Calculated properties

Mg at the Σ27 (115)[1-10] symmetric tilt grain boundary in fcc Cu, one solute atom per 1.00 nm² by DFT-r2SCAN (remark: this method missed its lab check) -> segregation energy from a substitutional site in bulk Cu (negative if bound) (most stable site) -0.51 eV